Crystal  Space group  System  Theory  Remark  Result
Gd2AgIn3  Pmm2  -  DFT-r2SCAN  -  mean atomic volume 24.8 Å³/atom
Ta₄Ni₃  #191  -  r2SCAN+rVV10  the magnetic order is undecided  magnetization M 0.00 Bohr magnetons per atom
TbBiSe₃(112̄0) surface  #160  -  r2SCAN+D4  -  surface energy γ 0.73 J m⁻²
Ca₂Hf₃O₈  #12  -  DFT-HSE06  -  calculated lowest direct bandgap 5.98 eV; calculated density 6.71 g/cm3; signed distance to the hull of all other phases (positive above) 44 meV/atom
LiNbO3-type magnesium titanium trioxide  #161  -  the study of doping limits (r2SCAN, against HSE06's band edges)  -  VBM-referenced Fermi energy at the hole-doping limit 2.25 eV; n-type dopability limit below the conduction-band minimum (CBM) 0.531 eV
SrAlSiN₃  #9  -  DFT-HSE06  -  magnetization M 0.00 Bohr magnetons per atom
ordered Mg₀.₅Hg₀.₅Se  #122  -  r2SCAN+rVV10  -  magnetization M 0.00 Bohr magnetons per atom
CrSn₁₅O₃₂  #69  -  B3LYP  the magnetic order is undecided  maximum on-site magnetic moment 1.75 μB; saturation magnetic polarisation Js 0.04 T
KHf₂(AsO₄)₃  #167  -  DFT-r2SCAN  -  magnetization M 0.00 Bohr magnetons per atom
CsAgZrTe3  Cmcm  -  r2SCAN+rVV10  -  mean atomic volume 33.2 Å³/atom
Ba2Sr(AsO4)2  R-3m  -  a fit to the RPA's screening (on r2SCAN's bands)  -  screening wave vector 1.40 Å⁻¹
Hf₃Cu₄Si₄  #71  -  DFT-r2SCAN  -  calculated density 9.41 g/cm3; signed distance to the hull of all other phases (positive above) 1 meV/atom; cohesive energy of the solid 5.41 eV per atom; density of states at the Fermi level 0.39 per eV per atom
Y₄Ni₃Zn  #6  -  DFT-r2SCAN  -  calculated density 5.95 g/cm3; signed distance to the hull of all other phases (positive above) 13 meV/atom; cohesive energy of the solid 4.35 eV per atom; density of states at the Fermi level 0.76 per eV per atom
HfTa2GeC2  P63/mmc  -  DFT-r2SCAN  -  calculated energy gap 0.00 eV
BiCu18Sc17O36  P-3m1  (10-10) surface  DFT-r2SCAN  -  surface energy γ 0.80 J m⁻²
CuNiPdO4  Imma  (101) surface  DFT-r2SCAN  -  work function Φ 4.61 eV
Sr₂BeP₂  #36  start: HSE06  G0W0 from HSE06  -  smallest direct quasiparticle gap from G0W0 on top of HSE06 1.70 eV; minimum direct gap minus fundamental gap (G0W0 on HSE06) 0.96 eV
Fe₁₁Si₅(102) surface  #139  -  DFT-r2SCAN  -  work function Φ 4.70 eV
KLiS  P4/nmm  -  DFT-HSE06  -  calculated energy gap 4.25 eV
A15 niobium-three-tin(110) surface  #223  -  DFT-r2SCAN  -  ΔE_ads of undissociated H₂O at the r²SCAN level -1.13 eV
lutetium sesquitelluride (Lu₂Te₃)  #70  -  DFT-r2SCAN  -  K0 36 GPa
Er2Te4O11  C2/c  -  DFT-HSE06  4f levels left out  calculated energy gap 4.62 eV
AgSn₂Te₃(0001) surface  #164  -  r2SCAN+rVV10  -  surface energy γ 0.53 J m⁻²
Ca₃Al₂As₄(101) surface  #15  -  r2SCAN+rVV10  -  IP 4.27 eV